Q: What does r2SCAN meta-GGA give for tetragonal La5AgAu4 [P4/mmm]?
A: The unscreened Drude plasma energy is 5.10 eV, the lowest bare plasma energy over all polarisations is 4.64 eV, the energy of the lowest plasmon mode is 10.44 eV, the plasmonic figure of merit −ε′/ε″ at 633 nm is 0.25, the opaque-surface solar absorptance α_sol is 38 % and the VLT (10 nm film) is 34 %.